formula, space group, case, method, remark, result
WVSe2Te2, -, "atomically thin sheet, same cell size and shape as WMoSe2Te2", RPBE, -, density of states within about 0.2 eV of the Fermi level 0.504 states/eV per atom
molybdenum niobium selenide MoNbSe4, Cmmm, -, vdW-DF, -, density of states within about 0.2 eV of the Fermi level 0.786 states/eV per atom
VSn2 intermetallic, P6_422, uniaxial strain ε = +3.6% along [0001], PBE, -, density of states within about 0.2 eV of the Fermi level 0.609 states/eV per atom; spin polarisation near the Fermi level 17.05 %; largest spin moment on one atom 0.818 μB
TiPdGe, P4/nmm, -, PBEsol, -, density of states within about 0.2 eV of the Fermi level 0.796 states/eV per atom
NaCl-type CdTe, -, "(001) biaxial strain, ε = -1.5%", r2SCAN, -, "density of states within about 0.2 eV of the Fermi level 0.331 states/eV per atom; mean Fermi velocity 5.201 10⁵ m/s; energy relative to the unstrained cell 4.447 meV/atom; mean in-plane stress, positive in tension -1.612 GPa"
ScVAs3I3, Pm, "(001) biaxial strain, ε = +2.4%", LDA, -, density of states within about 0.2 eV of the Fermi level 0.622 states/eV per atom; spin polarisation near the Fermi level 74.88 %; largest spin moment on one atom 2.468 μB
TiPtS2Se2, P-3m1, "(0001) biaxial strain, ε = +3%", r2SCAN+rVV10, doubtful, density of states within about 0.2 eV of the Fermi level 0.280 states/eV per atom
bismuth niobium telluride BiNbTe4, P-6m2, -, r2SCAN, -, density of states within about 0.2 eV of the Fermi level 0.835 states/eV per atom
Zr6CN3, R3, uniaxial strain ε = +2.25% along [0001], r2SCAN, -, "density of states within about 0.2 eV of the Fermi level 0.605 states/eV per atom; energy relative to the unstrained cell 6.952 meV/atom; uniaxial stress, positive in tension 6.822 GPa"
titanium tantalum oxide TiTaO4, Cmmm, -, r2SCAN, -, density of states within about 0.2 eV of the Fermi level 0.463 states/eV per atom; spin polarisation near the Fermi level 76.17 %; largest spin moment on one atom 0.552 μB
CoPt2Ni intermetallic, Pmmm, "(001) biaxial strain, ε = -3%", LDA, -, density of states within about 0.2 eV of the Fermi level 1.361 states/eV per atom; mean Fermi velocity 2.904 10⁵ m/s; spin polarisation near the Fermi level -24.55 %; largest spin moment on one atom 1.680 μB
GaBBi2, P3m1, "(0001) biaxial strain, ε = -0.8%", PBE, -, "density of states within about 0.2 eV of the Fermi level 0.238 states/eV per atom; mean in-plane stress, positive in tension -0.743 GPa"